crystal & space group & theory & volume [Å³ per atom] \\
\hline
trigonal Bi$_{2}$Cs$_{3}$Rb$_{3}$ & P3m1, no. 156 & PET-OMAD-S (machine-learned potential) & 52.5 \\